monoclinic Na2TlInBr4 (P2/m) / MACE-MPA-0 (machine-learned potential) / volume 33.2 Å³/atom
trigonal Al3NPSb (P3m1) / LDA / formation energy -0.39 eV/atom